| Compound | Space group | Case | Theory | Remark | Result | measured |
|---|---|---|---|---|---|---|
| Ti2S | P-3m1 | - | r2SCAN-L | - | N(E) within ~0.2 eV of EF 0.445 states/eV per atom; mean carrier speed at the Fermi energy 2.366 10⁵ m/s | - |
| Ru2CoCu | R-3m | - | LDA | - | N(E) within ~0.2 eV of EF 1.192 states/eV per atom; mean carrier speed at the Fermi energy 3.464 10⁵ m/s; highest spin moment of any atom 0.000 μ_B | - |
| NiAs-type CrTe | P63/mmc | - | GGA-PBEsol | - | N(E) within ~0.2 eV of EF 0.724 states/eV per atom; mean carrier speed at the Fermi energy 3.745 10⁵ m/s; DOS spin polarization near EF 43.08 %; highest spin moment of any atom 3.316 μ_B | ordered moment = 2.45 μB (NiAs type, for Cr) |
| CaHfCu2 | P4/mmm | - | r²SCAN | - | N(E) within ~0.2 eV of EF 0.680 states/eV per atom; mean carrier speed at the Fermi energy 3.773 10⁵ m/s; unscreened plasma energy averaged over polarisation directions 4.241 eV; free-carrier plasma energy in the ab plane 4.909 eV; Drude ħω_p (c-axis component) 2.401 eV; directionally averaged resistivity–mean free path product 13.38 10⁻¹⁶ Ω m² | - |
| In2SiBi2 | C2/m | - | BLYP | doubtful | N(E) within ~0.2 eV of EF 0.491 states/eV per atom | - |
| Hf4CO3 | P4/mmm | keeping the Hf4CN3 lattice | GGA-PBEsol | - | N(E) within ~0.2 eV of EF 0.401 states/eV per atom | - |
| CdRh2Zn | Fm-3m | - | HISS | - | N(E) within ~0.2 eV of EF 0.408 states/eV per atom; arithmetic mean of the Voigt and Reuss shear moduli 65.61 GPa; VRH Young's modulus 174.5 GPa; C11 224.2 GPa; C12 144.6 GPa; C44 91.75 GPa | - |
| GaBiS2 | P2/c | keeping the AlBiS2 lattice | HSE06 | - | N(E) within ~0.2 eV of EF 0.090 states/eV per atom | - |
| BaGaSi | Pmmm | - | optB88-vdW | - | N(E) within ~0.2 eV of EF 0.496 states/eV per atom | - |
| Ti2Ru5Ir | Amm2 | - | GGA-PBEsol | - | N(E) within ~0.2 eV of EF 1.089 states/eV per atom; arithmetic mean of the Voigt and Reuss shear moduli 105.8 GPa; VRH Young's modulus 282.1 GPa; Voigt-Reuss-Hill Poisson ratio ν_VRH 0.333; aggregate compressional wave velocity VP 5.957 km/s; polycrystalline transverse sound velocity 2.981 km/s | - |
| La2Zn3Al | Cm | keeping the Y2Zn3Al lattice | GGA-PBEsol | - | N(E) within ~0.2 eV of EF 0.662 states/eV per atom; unscreened plasma energy averaged over polarisation directions 3.541 eV; directionally averaged resistivity–mean free path product 15.96 10⁻¹⁶ Ω m² | - |
| TiAg3S4 | P-43m | keeping the TiAg3Se4 lattice | HSE06 | - | N(E) within ~0.2 eV of EF 0.474 states/eV per atom | - |
| AuNiS2 | R-3m | - | TASK | - | N(E) within ~0.2 eV of EF 0.644 states/eV per atom; mean carrier speed at the Fermi energy 3.579 10⁵ m/s | - |
| YAu2Ge2 | I4/mmm | at 9 GPa | LDA | - | N(E) within ~0.2 eV of EF 0.221 states/eV per atom | - |
| Rh2In3 | P-3m1 | pressurized to 4 GPa | HSE06 | - | N(E) within ~0.2 eV of EF 0.508 states/eV per atom | - |
| ordered Hf0.25Ti0.75P | Pm-3m | - | LDA | - | N(E) within ~0.2 eV of EF 0.585 states/eV per atom | - |